Boron at the carbon position (B_C) (site 1 of 2) in tetragonal Si4C3Ge (space group I-42m, #121) (1 in 12) was studied in PBE (remark: doubtful), where its substitution energy equals 0.44 eV.
Within PBEsol, Pb substituting for Nb in Ti2Nb2CN3 (space group I4/mmm) (1 in 8) is found to have a substitution energy of 7.62 eV.
Phosphorus at the germanium position (P_Ge) in trigonal GeSi4C (space group P3m1, #156) (1 in 4) was studied in PBEsol, where its substitution energy equals 0.99 eV.
Within PET-MAD-S 1.6 (machine-learned potential), Nb substituting for Ta in TaMo (space group Pm-3m) (1 in 16) is found to have a substitution energy of 0.23 eV.
Within MS2, B substituting for Si in HfSiO4 (space group F-43m) (1 in 4) (remark: doubtful: it includes the strain energy of another functional's geometry) is found to have a substitution energy of 4.34 eV.
Bismuth at the antimony position (Bi_Sb) in nisbite (nickel diantimonide) (1 in 16) was studied in PBE, where its substitution energy equals 0.33 eV.
Within AM05, W substituting for Nb (site 1 of 2) in NbSiC2 (space group P3m1) (1 in 8) (remark: doubtful: it includes the strain energy of another functional's geometry) is found to have a substitution energy of 0.60 eV.
Within PET-OMAD-S (machine-learned potential), gallium at the zinc position (Ga_Zn) (site 3 of 3) in monoclinic ordered Mg0.5Zn0.5O (space group C2, #5) (1 in 9) is found to have a substitution energy of -0.19 eV.
Within PBE, oxygen at the nitrogen position (O_N) in CuAu-ordered Ga0.5Al0.5N (space group P-4m2, #115) (1 in 16) is found to have a substitution energy of -0.75 eV.
Antimony at the molybdenum position (Sb_Mo) in hexagonal TaMoS4 (space group P-6m2, #187) (1 in 4) was studied in PBE+D3(BJ), where its substitution energy equals 4.54 eV.
Within PBE+D3(BJ), iodine at the selenium position (I_Se) (next to 3 Bi) in triclinic MnBi2Se2Te2 (space group P1, #1) (1 in 8) is found to have a substitution energy of 0.52 eV.
Scandium at the titanium position (Sc_Ti) in tetragonal ordered Hf0.5Ti0.5N (space group P4/mmm, #123) (1 in 8) was studied in PBEsol, where its substitution energy equals -0.82 eV.
Gallium at the tin position (Ga_Sn) in cubic ordered Sn0.25Si0.75C (space group P-43m, #215) (1 in 8) was studied in LDA (remark: doubtful), where its substitution energy equals -0.12 eV.
Phosphorus at the oxygen position (P_O) (next to 2 Zr) in tetragonal Ba2HfZrO6 (space group P4/mmm, #123) (1 in 18) was studied in SevenNet-0 (machine-learned potential), where its substitution energy equals 6.69 eV.
Within MACE-MPA-0 (machine-learned potential), niobium at the iridium position (Nb_Ir) in pyrite iridium disulphide (1 in 8) is found to have a substitution energy of -0.67 eV.
Within r2SCAN, magnesium at the titanium position (Mg_Ti) (site 2 of 2) in monoclinic HfTi2TaSi8 (space group Pm, #6) (1 in 4) is found to have a substitution energy of 2.48 eV.
Carbon at the nitrogen position (C_N) (site 2 of 2) in beta-trisilicon tetranitride (1 in 16) was studied in PBEsol, where its substitution energy equals 3.81 eV.
Within PET-OMat-S (machine-learned potential), germanium at the arsenic position (Ge_As) (site 1 of 2) in triclinic Al5PAs2Sb2 (space group P1, #1) (1 in 6) is found to have a substitution energy of 1.34 eV.
Copper at the nickel position (Cu_Ni) in hexagonal MoNiP (space group P-62m, #189) (1 in 9) was studied in PBEsol, where its substitution energy equals 1.11 eV.
Arsenic at the germanium position (As_Ge) (next to 1 Si and 3 Sn) in trigonal ordered Si0.5Ge0.25Sn0.25 (space group P3m1, #156) (1 in 8) was studied in optB86b-vdW (remark: doubtful: it includes the strain energy of another functional's geometry), where its substitution energy equals 0.11 eV.
Within optB88-vdW, germanium at the antimony position (Ge_Sb) (next to 1 Al and 3 Ga) in rhombohedral InGa2Al2Sb5 (space group R3m, #160) (1 in 20) (remark: doubtful: it includes the strain energy of another functional's geometry) is found to have a substitution energy of 0.60 eV.
Within PBEsol, titanium at the indium position (Ti_In) in monoclinic CuInF4 (space group C2/m, #12) (1 in 5) is found to have a substitution energy of -3.16 eV.
Sb substituting for Si (site 2 of 5) in SiC (space group P3m1) (1 in 20) was studied in PBEsol (remark: doubtful), where its substitution energy equals 4.35 eV.
Copper at the lithium position (Cu_Li) in hexagonal LiHg3 (space group P63/mmc, #194) (under +1.2% of biaxial strain in the (0001) plane, 1 in 6) was studied in r2SCAN (remark: doubtful: it includes the strain energy of another functional's geometry), where its substitution energy equals 1.72 eV.